Simulation summary

The (001) surface of NaScGe2O6 (space group C2/c) (8.0 Å film) was studied in BEEF-vdW, where its electron affinity equals 4.2 eV.

Within r²SCAN, a neutral P vacancy (4-fold site) in Y2Ni4CuP3 (space group P-4m2) (40-atom cell, from the pure elements) is found to have an E_f of 3.8 eV.

The In_Al defect (next to 10 Al and 3 Co) in hexagonal Al5 Co2 (space group P63/mmc) (1 in every 20 substituted) was studied in LDA (remark: doubtful: it includes the strain energy of another functional's geometry), where its substitutional energy equals 0.9 eV.

The (110) surface of orthorhombic Ni7 Pt3 (space group Pmm2) (slab thickness = 6.3 Å) was studied in HISS (remark: doubtful: the cells may be in different spin or electronic states, so their differences needn't come from the stated change), where its WF equals 4.6 eV.

Within GGA-PBEsol, the V_O^0 defect (5-fold site) in monoclinic Cr1 Nb1 O6 Sr2 (space group C2/m) (30 atoms/cell) (remark: not the ground state) is found to have a M_tot per cell of 9 μB and a maximum spin magnetic moment on a single atom of 2.518 μB.

Within HSE, the In_Ga defect in tetragonal Al1 Ga2 Ir3 (space group P4/mmm) (1 in every 8 substituted) is found to have a substitutional energy of 1.2 eV.

The (11-20) surface of trigonal Au1 Cu1 Pd2 Sn4 (space group P-3m1) (slab thickness = 10.3 Å) was studied in HSE, where its density of electronic states g(E) within roughly 0.2 eV on either side of the Fermi level equals 0.394 states/eV per atom.

The (010) surface of monoclinic Ba1 N3 W1 (space group C2/m) (slab thickness = 7.7 Å) was studied in mBEEF (remark: doubtful: it includes the strain energy of another functional's geometry), where its surface energy equals 0.6 J m-2.